{"compound": "the reaction SiHCl2* → SiHCl* + Cl* on Si-terminated C54-TiSi2(111)", "method": "harmonic transition-state theory on RPBE//rev-vdW-DF2", "base-10 logarithm of the forward reaction rate constant in s⁻¹ at 200 °C": 11.5, "base-10 logarithm of the forward reaction rate constant in s⁻¹ at 300 °C": 11.7, "base-10 logarithm of the forward reaction rate constant in s⁻¹ at 400 °C": 11.8, "log10 of the site-normalized backward rate constant in s⁻¹ at unit coverages, 300 °C": 10.7}
{"compound": "zinc-blende SiGe", "space_group": "F-43m", "system": "vacancy of Si, an ordered alloy, charge -2, spin 1, about C3v symmetry, nucleus: Si with 4 Ge at 2.40 to 2.41 Å, 2.41 Å from the atom with the most spin, mean of 3 alike", "method": "r²SCAN on HSE06 geometries", "remark": "the ground state is unsure", "Voronoi spin population of the atom [electrons]": 0.026}
{"compound": "perovskite SrTiO3 with 1 Zr for Ti in 4 formula units", "system": "(111) film clamped to the lattice of SrRuO3, space group P1, pseudocubic axes a ≤ b ≤ c, single domain at 0 K and fixed strain", "method": "r²SCAN+rVV10 with PBEsol's Born charges and ε∞", "remark": "this method missed its lab check; a very soft mode makes the permittivity uncertain normal to the film; functionals disagree over twofold along one direction; for one orientation of the dopants; the cell is polar, so this may be a frozen ferroelectric's response; omits the quantum motion that keeps real SrTiO3 non-polar", "min. principal dielectric constant (static)": 50.9, "middle principal value of the diagonalised static permittivity tensor": 262, "max. principal static k-value": 481}
{"compound": "pristine InP(110) after adsorption of 6.1 HF/nm²", "system": "removal of one surface atom as InF3(g), periodic surface cell, 1.47 nm² in area", "method": "r²SCAN+rVV10", "remark": "not checked against measurements; an upper bound", "ΔE_removal at the most favorable site found, with any ligands drawn from the surface [eV]": 4.84}
{"compound": "CCHCHCCHCO* → CHCCHCHC* + CO* on Ir(111)", "method": "rev-vdW-DF2", "remark": "not checked against measurements", "Δ_rE for separately adsorbed species [eV]": -0.92}
{"compound": "amorphous SiO2 film surface with an areal OH density of 4.1/nm²", "system": "reaction OH* + AcOH → OAc* + H2O (AcOH = acetic acid), lateral cell area 1.45 nm², under 10 Pa of gas", "method": "transition-state theory on rev-vdW-DF2//r²SCAN+rVV10", "remark": "not checked against measurements; one patch of a glass that a learned potential made; the slab has a lower form", "E_A (Arrhenius) for volatile product desorption at 250 °C [eV]": 0.44, "decadic logarithm of the rate constant for release of the gaseous product from the surface in s⁻¹ at 250 °C": 11.3}
{"compound": "SiH4 adsorbate on a fluorinated anatase TiO2(101) slab with 5.2 nm⁻² terminal F and 5.2 nm⁻² bridging F", "system": "not dissociated, surface concentration 0.86E14 cm-2", "method": "r²SCAN+rVV10", "shortest nonbonded distance from Si of the adsorbed species to F of the substrate surface [Å]": 3.31, "largest Si-H bond length change upon adsorption [Å]": 0.001}
{"compound": "reaction 1/2 [Cu(iPr-amd)]2(g) + 3/2 [AlI3]2(g) + 11/2 H2(g) → CuAl2(s) + AlH2(iPr-amd)(g) + 9 HI(g)", "system": "iPr-amd: N,N'-diisopropylacetamidinate", "method": "RPBE//rev-vdW-DF2", "remark": "this method missed its lab check, putting depositions too far uphill", "electronic energy of reaction [eV]": 7.36, "Gibbs free energy change at 200 °C for gaseous reactants and products each at 1 bar [eV]": 4.92, "Gibbs free energy change at 300 °C for gaseous reactants and products each at 1 bar [eV]": 4.48, "Gibbs free energy change at 400 °C for gaseous reactants and products each at 1 bar [eV]": 4.05}
{"compound": "MoSi2", "space_group": "I4/mmm", "system": "free-standing (110) nanofilm (thickness 0.68 nm), slab of 3 atomic layers, ordered F adlayer (5.6 atoms/nm²) on the top surface", "method": "RPBE on rescaled r²SCAN geometries", "electronic density of states D(E_F) per atom of the conducting material [states/(eV atom)]": 0.614}
{"compound": "Pca2₁ HfO2 with 6.25% Ba on cation sites, compensated by vacancies on 3.12% of O sites", "system": "film orientation (001), biaxial strain +2%, alloy model: one Hf30Ba2O62 SQS, domain state: single, tensor axes: 1 = long axis, 3 = P direction from the fluorite reference", "method": "r²SCAN+rVV10", "remark": "not checked against measurements", "piezoelectric stress coefficient e33 [C m⁻²]": -2.12, "piezoelectric stress coefficient e31 [C m⁻²]": -3.05, "piezoelectric stress coefficient e32 [C m⁻²]": -2.31, "piezoelectric stress coefficient e15 [C m⁻²]": -0.81, "piezoelectric stress coefficient e24 [C m⁻²]": 0.16}
{"compound": "4H-SiC(0001), with one OH on each top Si atom", "system": "B atom (bonded to 3 F, and to O of the surface) of intact adsorbed BF3, coverage 1.02 per nm²", "method": "PBEsol ΔSCF on r²SCAN+rVV10 geometries", "remark": "not checked against measurements; an idealized termination", "B 1s XPS peak shift in binding energy, referenced to B with 3 bonded F neighbours in BF3 vapour [eV]": -3.49}
{"compound": "diamond-cubic Ge", "system": "complex formed by Al at a substitutional site and P at a substitutional site (Al(Ge)–P(Ge)), at the experimental lattice parameters, charge state 0", "method": "r2SCAN meta-GGA", "average net Bader charge of 3 germanium atoms at a distance of 3.0 Å from the defect centre [e]": 0.16, "average net Bader charge of 3 germanium atoms at a distance of 3.1 Å from the defect centre [e]": -0.48, "average net Bader charge of 5 germanium atoms at a distance of 4.1 Å from the defect centre [e]": 0.00, "average net Bader charge of 3 germanium atoms at a distance of 5.0 Å from the defect centre [e]": 0.00}
{"compound": "Al-substituted m-phase HfO2 (P21/c) with an Al cation fraction of 6.25% and a compensating O-vacancy fraction of 1.56%", "system": "-2% biaxial strain relative to the polar phase's (001) plane, lowest-energy orientation for this phase, one Hf30Al2O63 SQS cell", "method": "r²SCAN+rVV10", "mean Z* of Al [e]": 3.35, "mean Z* of Hf [e]": 5.09, "mean Z* of O [e]": -2.53}
{"compound": "the fcc Cu(111) / AlNi-terminated Cmmm Ni5Al3(001) junction", "system": "listed from the bottom up, matched at 14:3 surface cells, strained by up to 2.5%, close-packed rows parallel", "method": "LAK + Landauer transport", "remark": "the same calculation in r2SCAN missed its lab check on sharp joins of pure metals; an idealized interface", "AR [fΩ m²]": 1.54, "mean reflection coefficient for electrons arriving from the bottom Cu layer [%]": 68.3, "⟨R⟩ from the top Ni5Al3 side [%]": 41.1, "areal Landauer conductance [×10¹⁵ S/m²]": 0.3549}
{"compound": "ZrHfO4", "space_group": "Pc", "system": "complex formed by Hf-site Si and a native O interstitial (Si(Hf)–O(i)), polar orthorhombic phase, Hf and Zr in alternate (001) planes, charge 0, C1 symmetry, local vibrational mode: the only one, mainly a stretch of O-O", "method": "r2SCAN meta-GGA", "remark": "its lab check passed, but had no case like this; the structure may be metastable in r2SCAN", "harmonic wavenumber shift Δν on substituting ¹⁸O for ¹⁶O at the defect's oxygen site [cm⁻¹]": -29.9, "harmonic ¹⁶O → ¹⁸O isotope shift for an O atom 1.43 Å from the defect O atom [cm⁻¹]": -25.5}
{"compound": "gas-phase reaction Li(iPr-amd) + H2O → Li(OH) + HiPr-amd", "system": "iPr-amd: N,N'-diisopropylacetamidinato", "method": "ωB97M-V//PBE0-D3(BJ)", "remark": "not checked against measurements", "enthalpy change of the reaction at 298 K [kJ/mol]": 33.5, "free energy change ΔG for the reaction at 298 K, 1 bar [kJ/mol]": 30, "free energy change ΔG for the reaction at 500 K, 1 bar [kJ/mol]": 27, "free energy change ΔG for the reaction at 700 K, 1 bar [kJ/mol]": 24}
{"compound": "Ga-doped rutile TiO2 with 2 Ga replacing Ti and 1 O vacancy per 8 formula units", "system": "most energetically favorable configuration examined, (001) film with -2% biaxial misfit strain, symmetry Cm", "method": "r²SCAN+rVV10", "remark": "not checked against measurements", "relative contribution of O orbitals to the VB edge": 0.99, "titanium character of the conduction-band-edge states": 0.86, "oxygen character of the conduction-band-edge states": 0.08, "gallium character of the conduction-band-edge states": 0.06}
{"compound": "an adatom of Li on free-standing monolayer 1T-SnS2", "method": "r²SCAN+rVV10", "remark": "depends on the cell's size; such values missed their lab check", "transition level ε(0/-) measured from the VBM [eV]": 2.20, "transition level ε(0/-) measured down from the CBM [eV]": -0.25, "(0/-1) charge transition level relative to the vacuum level [eV]": -4.91}
{"compound": "single F-for-O substitution in an amorphous oxide with cation composition In:Ga:Zn = 1:3:6", "system": "O site, original bond lengths 1.93 Å (Ga) and 1.96, 1.99, 2.05 Å (Zn)", "method": "r2SCAN meta-GGA", "remark": "a learned potential made the glass; not checked against measurements; one site in one model; in a larger cell the conduction band may take its electrons", "transition level ε(+/-) measured down from the CBM [eV]": -1.03}
{"compound": "SiMe3(NHSiMe3) adsorbed on bare Si(100), with buckled dimers (p(2×2))", "system": "coverage 0.85 per nm², reacted: split into SiC3H9 (on Si) and SiC3H10N (on Si), 1 Si-N bond opened", "method": "RPBE-D3//r²SCAN+rVV10", "remark": "the same calculation in r2SCAN+rVV10 missed its lab check; other products may be lower", "energy change on reactive adsorption of the gas-phase molecule (negative if exothermic) [eV]": -2.25}
{"compound": "polar orthorhombic (Pca21) Hf0.5Zr0.5O2 with Y on 12.5% of the cation sites, Ce on 6.25% of the cation sites and compensating vacancies on 3.12% of the O sites", "system": "stress-free, one quasi-random Hf13Zr13Y4Ce2O62 cell, single domain, axis 1 the long one and 3 along the polarization as counted from fluorite", "method": "r2SCAN meta-GGA", "remark": "not checked against measurements; the polar phase is strongly distorted; a more distorted form of the stress-free polar phase is lower", "piezoelectric charge coefficient (d31) [pm/V]": 1.5, "piezoelectric charge coefficient (d32) [pm/V]": -1.3, "piezoelectric charge coefficient (d15) [pm/V]": 2.2, "piezoelectric charge coefficient (d24) [pm/V]": 12.7}
{"compound": "Cu2O(100) with 5.6 bridging OH per nm² (a model of copper's native oxide)", "system": "reaction C5H7O2* + H* → Hacac at a full inhibitor layer of acetylacetone (enol) (bound by Hacac + OH* → C5H7O2* + H2O; 2.8 per nm²), 1.43 nm² cell", "method": "transition-state theory on optB88-vdW//r²SCAN+rVV10", "remark": "r2SCAN+rVV10 missed its lab check on layers' densities and losses; the saddle may be that of another motion", "Arrhenius activation energy for the forward reaction (250 °C) [eV]": 1.86, "log10 of the forward rate coefficient in s⁻¹ at 250 °C": -4.7, "log10 of the backward rate constant (s⁻¹) at 250 °C": 11.9}
{"compound": "HfO2", "space_group": "Pca21", "system": "B interstitial (B(i)), in the lowest-energy configuration along its migration path", "method": "HSE06 hybrid DFT", "remark": "a rival form or path lies close; not checked against measurements", "relaxation volume for q = +3, E_F at the VBM [Å³]": 9.4, "relaxation volume for q = +3, E_F at the CBM [Å³]": 13.7}
{"compound": "Mo", "space_group": "Im-3m", "system": "vacancy-trapped oxygen, O neighboring 5 Mo, incl. vacancy formation, μ_O from H2O with H2 as product", "method": "r²SCAN+rVV10 on rescaled r²SCAN geometries", "remark": "not checked against measurements", "solution energy without ZPE correction [eV]": 2.61, "impurity solution energy after r2SCAN zero-point correction [eV]": 2.38}